First-principles data

Within GFN1-xTB (tight binding), W3SSe5 (Cm, monoclinic) (remark: doubtful: it relaxed to a cell whose proportions differ from the given one's by over 8%) is found to have a CBM effective mass of 0.61 m0. YbIn2O4 (C2/m, monoclinic) (strained +4.5% in shear between [0001] and [1-100]) was studied in DFT (r2SCAN), where its CBM effective mass equals 0.26 m0.